Calculated properties

| Formula | Symmetry | Case | Method | Average volume per atom [Å³ per atom] |
|---|---|---|---|---|
| CuB₆S₂ | C2/m | spin polarisation off | PBE | 10.8 |